Computed values

transition-state theory on r2SCAN+rVV10 run on α-cristobalite SiO2(101) surface with 4.9 single silanol groups/nm², reaction Si-O-H* + ZrCl4 → Si-O-ZrCl3* + HCl (next cycle's ligand exchange; following O-H* + SiCl4 → O-SiCl3* + HCl and then O-SiCl3* + H2O → O-SiCl2(OH)* + HCl and then O-SiCl2(OH)* + H2O → O-SiCl(OH)2* + HCl and then O-SiCl(OH)2* + H2O → O-Si(OH)3* + HCl; the grafted Si is bonded to one O of the surface), 1.63 nm² supercell (remark: this method missed its lab check on barriers) finished: log10 of the rate constant (s⁻¹) for reaction from the adsorbed state at 100 °C = 2.9, log10 of the rate constant (s⁻¹) for reaction from the adsorbed state at 200 °C = 5.0, log10 of the rate constant (s⁻¹) for reaction from the adsorbed state at 300 °C = 6.4, log10 of the rate constant (s⁻¹) for reaction from the adsorbed state at 400 °C = 7.4